Simulation summary

| formula | space group | functional | calculated minimum direct energy gap [eV] |
|---|---|---|---|
| Ba2AlTaO6 | P4/mmm | r²SCAN | 1.696 |